r²SCAN predicts that the (010) surface of AgGaO2 (space group Pna21) (14.2 Å film) has an ionization potential (IP) of 6.30 eV.